Computed values

Crystal	Functional	Remark	Result
single Re atom on freestanding monolayer 1H-MoS2 with one Mo and three adjacent S atoms removed from the upper face	RPBE on r²SCAN+rVV10 geometries	the same calculation in r2SCAN+rVV10 missed its lab check; a second code binds it more weakly	maximum binding energy over all sites, relative to the free atom (positive = bound) 7.51 eV
single Au atom on free-standing ML 1H-WSe2 with one empty Se column	RPBE on r²SCAN+rVV10 geometries	the same calculation in r2SCAN+rVV10 missed its lab check	maximum binding energy over all sites, relative to the free atom (positive = bound) 1.55 eV; relative energy of the permeation transition state (reference: isolated atom) 1.00 eV; energy of the lowest-energy site referenced to the adatom on the pristine sheet -1.30 eV; energy difference between the penetration transition state and an adatom on the pristine sheet, positive if the transition state is higher 1.25 eV
one Ru atom on a free-standing trigonal-prismatic (1H) MoSe2 monolayer missing one Se atom from its upper face	rev-vdW-DF2 on r²SCAN+rVV10 geometries	the same calculation in r2SCAN+rVV10 missed its lab check	maximum binding energy over all sites, relative to the free atom (positive = bound) 5.09 eV; relative energy of the permeation transition state (reference: isolated atom) -2.48 eV; energy of the lowest-energy site referenced to the adatom on the pristine sheet -2.29 eV; energy difference between the penetration transition state and an adatom on the pristine sheet, positive if the transition state is higher 0.32 eV
single In atom on suspended single-layer GaSe with one V_Se in the top face	rev-vdW-DF2 on r²SCAN+rVV10 geometries	the same calculation in r2SCAN+rVV10 missed its lab check	maximum binding energy over all sites, relative to the free atom (positive = bound) 1.87 eV; relative energy of the permeation transition state (reference: isolated atom) 0.31 eV; energy of the lowest-energy site referenced to the adatom on the pristine sheet -0.92 eV; energy difference between the penetration transition state and an adatom on the pristine sheet, positive if the transition state is higher 1.25 eV
one Mg atom on free-standing monolayer h-BN with a four-atom hole (one N and its three neighbours) whose 6 rim atoms each carry one H	RPBE on r²SCAN+rVV10 geometries	the same calculation in r2SCAN+rVV10 missed its lab check	maximum binding energy over all sites, relative to the free atom (positive = bound) -0.04 eV; relative energy of the permeation transition state (reference: isolated atom) 2.05 eV; energy of the lowest-energy site referenced to the adatom on the pristine sheet -0.01 eV; energy difference between the penetration transition state and an adatom on the pristine sheet, positive if the transition state is higher 2.00 eV
one Ta atom on free-standing monolayer 1H-MoSe2 with two Se vacancies, one in each face and as close as they can be	HSE06+rVV10 on r²SCAN+rVV10 geometries	the same calculation in r2SCAN+rVV10 missed its lab check	maximum binding energy over all sites, relative to the free atom (positive = bound) 6.96 eV; relative energy of the permeation transition state (reference: isolated atom) -5.19 eV; energy of the lowest-energy site referenced to the adatom on the pristine sheet -4.57 eV; energy difference between the penetration transition state and an adatom on the pristine sheet, positive if the transition state is higher -2.80 eV
single Sb atom on free-standing ML 1H-WSe2 with one empty Se column	rev-vdW-DF2 on r²SCAN+rVV10 geometries	the same calculation in r2SCAN+rVV10 missed its lab check	maximum binding energy over all sites, relative to the free atom (positive = bound) 2.84 eV; relative energy of the permeation transition state (reference: isolated atom) -0.16 eV; energy of the lowest-energy site referenced to the adatom on the pristine sheet -2.54 eV; energy difference between the penetration transition state and an adatom on the pristine sheet, positive if the transition state is higher 0.14 eV
Na single atom on pristine InSe monolayer, free-standing	r²SCAN+rVV10	this method missed its lab check; may not be converged	maximum binding energy over all sites, relative to the free atom (positive = bound) 1.28 eV; relative energy of the permeation transition state (reference: isolated atom) 1.07 eV; energy at the most stable site relative to bulk Na -0.15 eV; energy at the through-sheet saddle point with respect to bulk sodium 2.21 eV